Computed values

* CaMg2Pd2 (I4/mmm): r2SCAN meta-GGA density 4.80 g/cm³, energy above competing phases 74 meV/atom, cohesive energy 3.31 eV/atom, states at Fermi level 0.34 per eV per atom
* Cs2VOF5 (I4mm): r2SCAN meta-GGA density 3.92 g/cm³, energy above competing phases -50 meV/atom, cohesive energy 4.55 eV/atom
* RbAu3Zn4 (P4/mmm): r2SCAN meta-GGA density 9.19 g/cm³, energy above competing phases 88 meV/atom, cohesive energy 2.30 eV/atom, states at Fermi level 0.38 per eV per atom
* CaPdN (P42/mmc): r2SCAN meta-GGA density 5.34 g/cm³, energy above competing phases 54 meV/atom, cohesive energy 4.28 eV/atom, states at Fermi level 0.41 per eV per atom
* Th7P8 (Fm-3m): r2SCAN meta-GGA density 7.68 g/cm³, energy above competing phases 108 meV/atom, cohesive energy 6.16 eV/atom, states at Fermi level 0.35 per eV per atom
* rocksalt BN: r2SCAN meta-GGA density 3.87 g/cm³, energy above competing phases 1936 meV/atom, cohesive energy 4.93 eV/atom [measured: BN (cubic, F-43m): density 3.48 g/cm³ (theoretical full density); BN (phase not stated): cohesive energy 6.68 eV per atom (heats of formation)]
* vysotskite (PdS): r2SCAN+rVV10 density 6.69 g/cm³, energy above competing phases -128 meV/atom, cohesive energy 4.23 eV/atom [measured: density 6.7 g/cm³ (300 K), cohesive energy 724 kJ/mol (heats of formation)]
* HgIn (P4/mmm): DFT (PBE) density 9.78 g/cm³, energy above competing phases -1 meV/atom, cohesive energy 1.25 eV/atom, states at Fermi level 0.48 per eV per atom
* La3Sb (Pm-3m): r2SCAN meta-GGA density 7.13 g/cm³, energy above competing phases 87 meV/atom, cohesive energy 4.31 eV/atom, states at Fermi level 1.14 per eV per atom
* Li2IrH2 (I4/mmm): r2SCAN meta-GGA density 7.69 g/cm³, energy above competing phases 88 meV/atom, states at Fermi level 0.21 per eV per atom
* Tl2Sb (I4/mcm): r2SCAN meta-GGA density 9.14 g/cm³, energy above competing phases 62 meV/atom, cohesive energy 2.21 eV/atom, states at Fermi level 0.35 per eV per atom
* LaNiF6 (P-1): r2SCAN+U density 5.55 g/cm³, energy above competing phases 31 meV/atom
* Ga (R-3m): r2SCAN meta-GGA density 6.26 g/cm³, cohesive energy 2.74 eV/atom, states at Fermi level 0.32 per eV per atom [measured: Ga (Cmce): cohesive energy 277 kJ/mol (heat of sublimation); Ga (complex, Cmce): density 5.91 g/cm³ (298 K)]
* Y2Ni2I (P-6m2): r2SCAN+rVV10 density 6.17 g/cm³, energy above competing phases 1 meV/atom, cohesive energy 4.71 eV/atom, states at Fermi level 0.86 per eV per atom
* NaSnIBr2 (Cc): r2SCAN+rVV10 density 4.05 g/cm³, energy above competing phases 61 meV/atom, cohesive energy 2.88 eV/atom
* KNaB2O4 (R32): r2SCAN meta-GGA density 2.42 g/cm³, energy above competing phases 31 meV/atom, cohesive energy 5.63 eV/atom
* Y3InSb4O16 (P2): r2SCAN meta-GGA density 6.19 g/cm³, energy above competing phases 28 meV/atom, cohesive energy 5.31 eV/atom
* InNbS2 (P-6m2): rev-vdW-DF2 density 5.42 g/cm³, energy above competing phases -19 meV/atom, states at Fermi level 0.38 per eV per atom
* Ta2NiH2 (I4/mmm): r2SCAN meta-GGA density 13.68 g/cm³, cohesive energy 5.20 eV/atom, states at Fermi level 0.46 per eV per atom
* DyOCl (R-3m): r2SCAN+rVV10 density 6.22 g/cm³, energy above competing phases 12 meV/atom
* Lu2Si2O7 (C2/m): r2SCAN meta-GGA density 6.24 g/cm³, energy above competing phases -20 meV/atom, cohesive energy 6.93 eV/atom [measured: density 6.23 g/cm³ (thortveitite type, monoclinic)]
* IrSn (P213): DFT (PBEsol) density 15.01 g/cm³, states at Fermi level 0.17 per eV per atom
* SrAc2Te2Se (Immm): r2SCAN+rVV10 density 6.94 g/cm³, energy above competing phases 49 meV/atom, cohesive energy 4.83 eV/atom, states at Fermi level 0.43 per eV per atom
* Li2Br3O2(ClO2) (P1): r2SCAN+rVV10 density 3.09 g/cm³, energy above competing phases 200 meV/atom, cohesive energy 2.64 eV/atom